First-principles data

We ran B3LYP-D4/C-PCM with 12 explicit outer waters on the neutral complex [Ta(O2)2(OH)(H2O)3] in water (dodecahedral, singlet, ligand bound by 4 O; ligand, in any protonation state: peroxide) and found that its average distance from tantalum to the oxygen donor atoms of the ligand is 2.010 Å, its mean bond length ⟨Ta–OH⟩ is 2.032 Å, its mean Ta–O(aqua) distance is 2.206 Å, its number of hydrogen bonds donated to outer-sphere water molecules is 6 and its number of solute–outer water hydrogen bonds with the solute as acceptor is 5.